Formula & Symmetry & Case & Theory & Remark & Result \\
\hline
tetragonal intermetallic RuRhAl & I4mm, no. 107 & - & PET-OMat-S (machine-learned potential) & - & lowest zone-center optical phonon frequency (negative if imaginary) 124.6 cm-1 \\
monoclinic TaSi5C3Ge3 & Cm, no. 8 & - & SevenNet-0 (machine-learned potential) & - & lowest zone-center optical phonon frequency (negative if imaginary) 66.86 cm-1 \\
Zr2N2ClBr & - & sheet & DFT-LDA & - & lowest zone-center optical phonon frequency (negative if imaginary) 97.22 cm-1 \\
trigonal lead aluminum tin oxide (PbAl2SnO6) & P-3m1, no. 164 & - & SevenNet-l3i5 (machine-learned potential) & - & lowest zone-center optical phonon frequency (negative if imaginary) 49.09 cm-1 \\
trigonal TaBSi2 & P3m1, no. 156 & in the TaBGe2 lattice & DFT (PBEsol) & - & lowest zone-center optical phonon frequency (negative if imaginary) 174.4 cm-1 \\
iron selenide (FeSe) & - & 2D form, uniaxial strain of +1% parallel to the shortest primitive vector & DFT-LDA & doubtful & lowest zone-center optical phonon frequency (negative if imaginary) 138.0 cm-1 \\
orthorhombic tin scandium tantalum oxide (Sn2ScTaO6) & Amm2, no. 38 & - & MACE-MPA-0 (machine-learned potential) & - & lowest zone-center optical phonon frequency (negative if imaginary) 52.79 cm-1 \\
ZrSnSe3Te & - & 2D form, +1.5% in-plane biaxial strain & DFT (PBEsol) & - & lowest zone-center optical phonon frequency (negative if imaginary) 46.60 cm-1 \\
3R-MoSe2 & R3m & -1% biaxial strain in the (0001) plane & GFN1-xTB (tight binding) & doubtful: it relaxed to a cell whose proportions differ from the given one's by over 8% & lowest zone-center optical phonon frequency (negative if imaginary) 133.4 cm-1 \\
rhombohedral aluminum scandium nitride (AlSc4N5) & R-3m, no. 166 & - & PET-OMAD-S (machine-learned potential) & - & lowest zone-center optical phonon frequency (negative if imaginary) 126.3 cm-1 \\
orthorhombic scandium tantalum oxide (ScTaO4) & Cmmm, no. 65 & - & DFT (PBE) & - & lowest zone-center optical phonon frequency (negative if imaginary) -42.93 cm-1; direction-averaged optical dielectric constant 5.281; static refractive index n(0) averaged over directions 2.298 \\
tetragonal intermetallic TaMoCo6 & P4/mmm, no. 123 & - & EAM (force field) & - & lowest zone-center optical phonon frequency (negative if imaginary) 121.1 cm-1 \\